DFT results

CaF2-type NiSi₂, 9 GPa
functional: RPBE
electronic DOS in a window of about ±0.2 eV centered on the Fermi energy: 0.282 states/eV per atom
Fermi-surface average of v_F: 6.379 10⁵ m/s

YCoAl₄ [Cmcm]
functional: DFT-PBE
net magnetic moment μ: 0.00 μB/atom

WAl [Cmmm]
functional: DFT (LDA)
electronic DOS in a window of about ±0.2 eV centered on the Fermi energy: 0.445 states/eV per atom
Fermi-surface average of v_F: 7.142 10⁵ m/s

PbPtSe4, sheet
functional: DFT-r2SCAN
EA: 5.45 eV

Ga₂NAs [P3m1]
functional: DFT-PBEsol
heat of formation: -0.13 eV per atom

NbWS₄, two-dimensional (2D) nanosheet, uniaxial strain ε_yy = -1%, y in-plane and ⊥ shortest lattice vector
functional: DFT-PBE
electronic DOS in a window of about ±0.2 eV centered on the Fermi energy: 0.459 states/eV per atom

TaNbRu₆ [P4/mmm]
functional: WC
remark: doubtful: it includes the strain energy of another functional's geometry
heat of formation: -0.15 eV per atom

Cd5HgSe6 [P3m1]
functional: HSE06+D3(BJ)-ATM
calculated band gap: 1.11 eV